Simulation summary

At the r2SCAN+rVV10 level, cubic rocksalt (B1) AlN with calcium and germanium substituting 12.5% and 12.5% of the cations, respectively (unstressed, disorder represented by a single Al36Ca6Ge6N48 quasirandom cell) (remark: not checked against measurements) shows an a lattice parameter of 4.170 angstrom.
At the DFT (LDA) level, TiO2 in its anatase form ((101)-oriented film under -1% biaxial strain, space group C2/m, axes of the ideal anatase cell) (remark: not checked against measurements) shows a unit cell parameter a of 3.764 angstrom, a b-axis lattice constant of 3.705 angstrom, a length of lattice vector c of 9.411 angstrom, a V per formula unit of 32.80 Å^3 and a max(abs(α − 90°), abs(β − 90°), abs(γ − 90°)) of 1.0 degrees.
At the DFT-r2SCAN level, wurtzite AlN co-doped with Zn (16.7% of cation sites) and Si (16.7% of cation sites) ((0001) thin film under +3% biaxial strain, one quasirandom Al32Zn8Si8N48 supercell) (remark: not checked against measurements) shows an a lattice parameter of 3.196 angstrom and a unit-cell dimension along the c axis of 4.920 angstrom.
At the DFT-r2SCAN level, the polar Pca2₁ phase of HfO2 with 6.25 cat.% Al and F on 3.12% of anion sites (unstressed, disorder represented by a single Hf30Al2O62F2 quasirandom cell) (remark: not checked against measurements) shows an a lattice parameter of 5.259 angstrom, a b lattice parameter of 5.010 angstrom and a unit-cell dimension along the c axis of 5.049 angstrom.
At the DFT-r2SCAN level, polar orthorhombic (Pca21) ZrO2 with 12.5% Ce on the cation sites, the dopants filling adjacent cation planes in turn, normal to the b axis (fully relaxed Zr28Ce4O64 supercell) shows an a lattice parameter of 5.319 angstrom, a b lattice parameter of 5.127 angstrom and a unit-cell dimension along the c axis of 5.156 angstrom.
At the DFT-PBEsol level, polar o-ZrO2 with 3.12% of the cations replaced by Ca and 1.56% of the O sites left vacant as compensation ((111) thin film under 0% biaxial strain, one quasirandom Zr31CaO63 supercell) (remark: not checked against measurements) shows an a lattice parameter of 5.258 angstrom, a b lattice parameter of 5.057 angstrom and a unit-cell dimension along the c axis of 5.090 angstrom.
At the DFT-r2SCAN level, Nb6Zn7 (space group R-3m) shows an a_hex of 5.048 angstrom and a hexagonal lattice constant c of 27.268 angstrom.
According to r2SCAN+rVV10, Sc-doped layered hexagonal AlN (16.7% of cation sites, layers held flat) (epitaxially strained to the (0001) plane of the wurtzite phase at -1% biaxial strain, single Al40Sc8N48 SQS) (remark: not checked against measurements) has an a lattice parameter of 3.148 angstrom and a unit-cell dimension along the c axis of 4.496 angstrom.
At the DFT-PBEsol level, wurtzite Al0.75Sc0.25N co-doped with Zn (2.08% of cation sites) and Zr (2.08% of cation sites) (unstressed, disorder represented by a single Al34Sc12ZrZnN48 quasirandom cell) (remark: not checked against measurements) shows an a lattice parameter of 3.238 angstrom and a unit-cell dimension along the c axis of 5.007 angstrom.
According to r2SCAN+rVV10, anatase-type TiO2 with 2 substitutional W and 1 vacancy, all on the Ti sublattice, per 8-formula-unit cell (most stable of the configurations tested, unstressed, P2 space group, axes in the ideal anatase setting with a ≤ b) (remark: not checked against measurements) has a unit cell parameter a of 3.822 angstrom, a b-axis lattice constant of 3.822 angstrom, a length of lattice vector c of 9.328 angstrom, a V per formula unit of 34.05 Å^3 and a max(abs(α − 90°), abs(β − 90°), abs(γ − 90°)) of 0.9 degrees.
According to r2SCAN+rVV10, Mg-Hf codoped zincblende GaN with 8.33% and 8.33% of the cations replaced, respectively (unstressed, disorder represented by a single Ga40Mg4Hf4N48 quasirandom cell) (remark: not checked against measurements) has an a lattice parameter of 4.543 angstrom.
According to r2SCAN+rVV10, rutile TiO2 with 1 Al for Ti and 1 F for O in 8 formula units (lowest arrangement found, (110) film clamped to the lattice of IrO2, space group Cm, the ideal rutile cell's axes a ≤ b) (remark: not checked against measurements) has a unit cell parameter a of 4.472 angstrom, a b-axis lattice constant of 4.472 angstrom, a length of lattice vector c of 3.161 angstrom, a V per formula unit of 31.60 Å^3 and a max(abs(α − 90°), abs(β − 90°), abs(γ − 90°)) of 0.8 degrees.